First-principles data

With GGA-PBEsol, we obtain for platinum diphosphide (PtP2) [C2/c, monoclinic] a bulk modulus K of 145 GPa.